DFT results

Hf2Nb2C3 in C2/m | r²SCAN+SOC | density of states within about 0.2 eV of the Fermi level 0.297 states/eV per atom